Calculated properties

r²SCAN-D4//ωB97X-D3(BJ) run on gaseous AlH2F, name: fluorodihydridoaluminium finished: AIE = 10.84 eV
ωB97M-V//ωB97X-D3(BJ) run on gaseous CoCl(C2H4), name: chloro(ethylene)cobalt (remark: not checked against measurements) finished: AIE = 8.20 eV
r²SCAN-D4//ωB97X-D3(BJ) run on gaseous MnO(OH)2, name: dihydroxooxomanganese (remark: not checked against measurements; a ground state's spin is unsure) finished: AIE = 9.34 eV
ωB97M-V//ωB97X-D3(BJ) run on gaseous MoCl2(OiPr), name: dichloro(isopropoxo)molybdenum (remark: not checked against measurements) finished: AIE = 7.85 eV
ωB97M-V//ωB97X-D3(BJ) run on gaseous WOCl4(SMe2), name: tetrachloro(dimethyl sulfide)oxotungsten (remark: not checked against measurements; DFT may falsely share the charge between the ion's pieces) finished: adiabatic IP (cation fragments into a weakly bound complex) = 8.82 eV
r²SCAN-D4//ωB97X-D3(BJ) run on gaseous BMe2(NSi2H6), name: (disilylamino)dimethylborane (remark: not checked against measurements) finished: AIE = 8.60 eV
r²SCAN-D4//ωB97X-D3(BJ) run on gaseous EtNH2, name: ethylamine finished: AIE = 8.48 eV
ωB97M-V//ωB97X-D3(BJ) run on gaseous MnOCl2, name: dichlorooxomanganese (remark: not checked against measurements) finished: adiabatic IE with rearrangement upon ionization = 10.24 eV, vertical electron affinity EA_v = 2.99 eV